HSE06@PBE run on ZrPt3SeS7, sheet finished: computed band gap = 1.8 eV
DFT-PBEsol run on W2MoSi6 (C222), point defect V_Si[0] (next to 3 Mo, 5 Si and 2 W), 36 atoms/cell finished: mean outward shift of the defect site's first shell of neighbours = -0.059 Å, largest shift of a host atom = 0.181 Å